Calculations on the (010) surface of TlHClBr (Cm) (10.0 Å film) with optB88-vdW yield a conduction band minimum below the vacuum level of 2.40 eV. Calculations on the cubic K₂NaCrH₆(110) surface (Fm3̄m) (11.4 Å film) with r²SCAN yield a conduction band minimum below the vacuum level of 2.18 eV. With r²SCAN, we obtain for the rhombohedral MgLuAlO₄(112̄0) surface (R3m) (8.4 Å film) a conduction band minimum below the vacuum level of 1.69 eV. Calculations on the hexagonal SrAl₂As₂(112̄0) surface (P6₃/mmc) (4.0 Å film) with HSE yield a conduction band minimum below the vacuum level of 2.54 eV. With HSEsol, we obtain for the trigonal RbScHgBr₆(112̄0) surface (P312) (10.6 Å film) a conduction band minimum below the vacuum level of 4.45 eV. Calculations on the trigonal PbRuTeO₆(112̄0) surface (P312) (5.3 Å film) with HSE yield a conduction band minimum below the vacuum level of 4.99 eV. With HISS, we obtain for the orthorhombic In₄GaP₄As(010) surface (Imm2) (8.2 Å film) a conduction band minimum below the vacuum level of 3.82 eV. With HSE, we obtain for the rhombohedral MgCd₄S₃Se₂(112̄0) surface (R3m) (8.3 Å film) a conduction band minimum below the vacuum level of 3.84 eV. With HSE, we obtain for the tetragonal PdTeI(001) surface (P4₂/mmc) (11.2 Å film) a conduction band minimum below the vacuum level of 5.47 eV. Calculations on the monoclinic Cu₂HgGeS₃Te(010) surface (Cm) (4.0 Å film) with optB88-vdW yield a conduction band minimum below the vacuum level of 4.58 eV. With GGA-PBEsol, we obtain for the (100) surface of Pb2SnSSe2 (Imm2) (6.3 Å film) a conduction band minimum below the vacuum level of 4.28 eV. With r2SCAN+D3(BJ), we obtain for a neutral Te vacancy in a sheet of Ga2TeSe (32-atom cell) a conduction band minimum below the vacuum level of 4.19 eV. Calculations on the tetragonal Pb₅S₃Se₂(110) surface (I4/mmm) (12.0 Å film) with r²SCAN yield a conduction band minimum below the vacuum level of 3.01 eV. With HSE06@PBE, we obtain for the orthorhombic GaAlN₂(100) surface (Pca2₁) (5.4 Å film) a conduction band minimum below the vacuum level of 3.08 eV. Calculations on the monoclinic LaCN₂F(110) surface (P2₁/m) (9.4 Å film) with HISS yield a conduction band minimum below the vacuum level of 1.60 eV. Calculations on the cubic K₂GeF₆(111) surface (14.2 Å film) with HSE yield a conduction band minimum below the vacuum level of 1.09 eV. Calculations on the (100) surface of Sr2Cu2ZnO2Se2 (I4/mmm) (4.0 Å film) with r²SCAN yield a conduction band minimum below the vacuum level of 2.69 eV. With GGA-PBEsol, we obtain for the monoclinic CaYAgS₃(100) surface (P2₁/m) (7.3 Å film) a conduction band minimum below the vacuum level of 4.18 eV. With r2SCAN+D3(BJ), we obtain for the (11-20) surface of Li2HCl (R-3m) (5.0 Å film) a conduction band minimum below the vacuum level of 1.34 eV. With r2SCAN-L, we obtain for a sheet of Ga4Se3S (Pmc21) (1 layer) (remark: doubtful) a conduction band minimum below the vacuum level of 3.69 eV. Calculations on the V_Sn× defect in a sheet of ZrTiSnS₆ (36-atom cell) with HISS yield a conduction band minimum below the vacuum level of 5.45 eV. With rev-vdW-DF2, we obtain for a free-standing 2D crystal of monoclinic GaTe (2 layers) a conduction band minimum below the vacuum level of 3.97 eV. With r²SCAN, we obtain for the tetragonal Rb₂NaMnF₆(100) surface (I4/mmm) (8.8 Å film) a conduction band minimum below the vacuum level of 4.37 eV. With HSEsol, we obtain for the (100) surface of In4GaAs5 (I-4) (9.5 Å film) a conduction band minimum below the vacuum level of 3.71 eV. Calculations on the orthorhombic Li₂ZnGeO₄(010) surface (Pmn2₁) (11.0 Å film) with vdW-DF2 yield a conduction band minimum below the vacuum level of 3.36 eV. Calculations on a (110)-oriented slab of Sr₂V₂O₇ (about 12 Å thick (on the ordered crystal's own axes)) with HSE yield a conduction band minimum below the vacuum level of 2.21 eV. With LDA, we obtain for the tetragonal MgZnO₂(100) surface (P4̄m2) (14.6 Å film) a conduction band minimum below the vacuum level of 4.15 eV. Calculations on the (101) surface of α-cristobalite SiO2 (P41212) (12.3 Å film) with r2SCAN+D4 yield a conduction band minimum below the vacuum level of 2.25 eV. In experiments on SiO2 (amorphous), the electron affinity is 0.9 eV (300 K, approximate). Calculations on the tetragonal Y₂Ge₃N₄O₃(100) surface (P4̄2₁m) (11.7 Å film) with r2SCAN+D3(BJ) yield a conduction band minimum below the vacuum level of 2.96 eV. With GGA-PBEsol, we obtain for the rhombohedral TlAsTe₂(112̄0) surface (R3m) (8.3 Å film) a conduction band minimum below the vacuum level of 3.96 eV. With HSE12s, we obtain for a (100) film of Ba2MgAsSb (about 10 Å thick (on the ordered crystal's own axes), with Ca for the outermost Ba) a conduction band minimum below the vacuum level of 2.71 eV. With rVV10, we obtain for a free-standing 2D crystal of monoclinic Ca₂HgBr₆ (C2/m) (1 layer) a conduction band minimum below the vacuum level of 5.07 eV.